Computed values

## Sc₃O₄ in Cmmm
DFT (r2SCAN) results
least plasma energy over polarisations: 2.97 eV
ratio of the second-greatest to the greatest of the three principal plasma energies: 0.99
share of sunlight that a flat surface absorbs: 51 %
transmittance of daylight through a film 10 nm thick: 94 %
plasmonic quality −ε1/ε2 at 633 nm: 0.00
reflectance at 633 nm: 46 %